Calculated properties

NbRu3Ni2Al4(010) (space group Amm2, orthorhombic), 8.4 Å thick film
functional: r2SCAN
computed E_g: 0.00 eV

Ba3Au4(010) (space group Immm, orthorhombic), 11.7 Å thick film
functional: HSE06
computed E_g: 0.00 eV

AcCuF6(11-20) (space group R-3m, rhombohedral), 7.1 Å thick film
functional: vdW-DF2
computed E_g: 0.97 eV

AgZn2Ga(11-20) (space group R3m, rhombohedral), 8.7 Å thick film
functional: HSE06
computed E_g: 0.00 eV

In2Ga3BAs6 (space group Pm, monoclinic)
functional: PBEsol0
computed E_g: 1.14 eV

TlCdInBr6(11-20) (space group P312, trigonal), 10.5 Å thick film
functional: PBEsol
computed E_g: 2.75 eV

Zr4SeS7 (space group R3m)
functional: r2SCANh
computed E_g: 1.16 eV

Zr6AlAs2, (10-10) film, about 13 Å thick (on the ordered crystal's own axes), with Ti for the outermost Zr
functional: PBEsol
computed E_g: 0.00 eV

NpI3 (space group Cmcm, orthorhombic)
functional: HISS
computed E_g: 2.75 eV

Ta2W5(0001) (space group R-3m, rhombohedral), 12.9 Å thick film
functional: HSE06
computed E_g: 0.00 eV

BaPt2CuGa4(10-10) (space group R-3m, rhombohedral), 3.7 Å thick film
functional: rev-vdW-DF2
computed E_g: 0.00 eV

MoW3Pt4 (space group Fmm2, orthorhombic)
functional: vdW-DF2
computed E_g: 0.00 eV

LiNaPb2BrCl5 (space group P1, triclinic)
functional: HSE06
computed E_g: 4.56 eV

B20 MnSi
functional: HSE06
computed E_g: 0.00 eV
measured: band gap = 0 eV (a metal, no gap)

TiMo3 (space group Immm), (010) surface, 8.8 Å film
functional: HSE06
computed E_g: 0.00 eV

Zr2Al3(100) (space group Fdd2, orthorhombic), 11.9 Å thick film
functional: r2SCAN+rVV10
computed E_g: 0.00 eV

Cu2Al(10-10) (space group P-3m1, trigonal), 14.2 Å thick film
functional: HISS
computed E_g: 0.00 eV

PbO (space group P63mc), sheet, 1 layer
functional: HSE06
computed E_g: 3.34 eV
measured: bulk PbO (phase not stated): band gap = 2.76 eV

CaRuSn, slab model of the (100) surface, slab thickness of about 9 Å, indexed in the ordered cell, Ca atoms nearest the surface replaced with Cd
functional: HISS
computed E_g: 0.00 eV

AuZn5(010) (space group P2_1/m, monoclinic), 8.0 Å thick film
functional: HSE06
computed E_g: 0.00 eV

VSn2S6 (space group R-3), sheet, 1 layer
functional: r2SCAN+D3(BJ)
computed E_g: 0.00 eV

Sc5GeTe5(100) (space group C2/m, monoclinic), 6.0 Å thick film
functional: HISS
computed E_g: 0.00 eV

Cs3KLi2Sb2 (space group Pm, monoclinic)
functional: r2SCAN
computed E_g: 1.30 eV

Ti3Ru4Zn(11-20) (space group R-3m, rhombohedral), 6.4 Å thick film
functional: HSE06
computed E_g: 0.00 eV

BaRhCu2(11-20) (space group R3m, rhombohedral), 8.6 Å thick film
functional: PBEsol
computed E_g: 0.00 eV

Sr3In4Ga2(010) (space group C2/m, monoclinic), 4.9 Å thick film
functional: HSE06
computed E_g: 0.00 eV

Pb3SSeTe (space group C2/m, monoclinic)
functional: optB86b-vdW
computed E_g: 0.37 eV

HfWO5 (space group Pm, monoclinic)
functional: PBEsol
computed E_g: 1.54 eV

Zr2CoSi(010) (space group Pmc2_1, orthorhombic), 5.3 Å thick film
functional: HSE06
computed E_g: 0.00 eV

AcHO2 (space group P2_1, monoclinic)
functional: HISS
computed E_g: 5.72 eV

Cr4Ru (space group I4/m), (100) surface, 6.4 Å film
functional: r2SCAN
computed E_g: 0.00 eV

Ta2VO6(010) (space group C2/m, monoclinic), 3.7 Å thick film
functional: HSE06
computed E_g: 1.59 eV